Calculated properties

With PBE, we obtain for a neutral Pb-on-Ba antisite (PbBa) in TiPbBa₂O₆ (Fm3̄m) (30-atom supercell) a mean outward shift of the defect site's first shell of neighbours of 0.012 Å and a largest shift of a host atom of 0.204 Å.
Calculations on a neutral Ni vacancy (VNi) in Al₇Ni (P1̄) (32-atom supercell) with PBEsol yield a mean outward shift of the defect site's first shell of neighbours of 0.039 Å and a largest shift of a host atom of 0.154 Å.
Calculations on a neutral Mg vacancy (VMg) in zincblende magnesium selenide (F4̄3m) (32-atom supercell) with PBEsol yield a mean outward shift of the defect site's first shell of neighbours of -0.071 Å and a largest shift of a host atom of 0.071 Å.
Calculations on a neutral W-on-Si antisite (WSi) (site 3 of 4) in ordered W₀.₇₅Mo₀.₂₅Si₂ (P2/m) (24-atom supercell) with r2SCAN yield a mean outward shift of the defect site's first shell of neighbours of 0.023 Å and a largest shift of a host atom of 0.087 Å.
Calculations on a neutral Sn vacancy (VSn) in SnTi₃ (Pm3̄m) (32-atom supercell) with PBEsol yield a mean outward shift of the defect site's first shell of neighbours of -0.004 Å and a largest shift of a host atom of 0.004 Å.
Calculations on a neutral Au vacancy (VAu) (site 3 of 4) in CuAu₇ (C2/m) (24-atom supercell) with PBE yield a mean outward shift of the defect site's first shell of neighbours of -0.043 Å and a largest shift of a host atom of 0.096 Å.
With rev-vdW-DF2, we obtain for a neutral Te vacancy (site 1 of 3) in WMoSTe3 (P3m1) (under +2.4% of biaxial strain in the (0001) plane (on the ordered crystal's own axes), 24-atom cell) a mean outward shift of the defect site's first shell of neighbours of -0.203 Å and a largest shift of a host atom of 0.251 Å.
With PBE+D3(BJ), we obtain for a neutral Ga vacancy (VGa) (site 1 of 2) in GaSe (gallium selenide) (P6̄m2) (32-atom supercell) a mean outward shift of the defect site's first shell of neighbours of -0.599 Å and a largest shift of a host atom of 1.186 Å.